Calculated properties

1. ZrFe2Ga (space group Fm-3m), cell parameters taken from TiFe2Ga: r2SCAN meta-GGA (remark: doubtful: a control may not isolate what it is meant to, or may not be quite as described) D(E) averaged from about 0.2 eV below to about 0.2 eV above EF 0.927 states/eV per atom, Fermi-surface average of vF 2.147 10⁵ m/s, spin polarization near EF -84.07 %, maximum site-projected spin moment 0.547 μ_B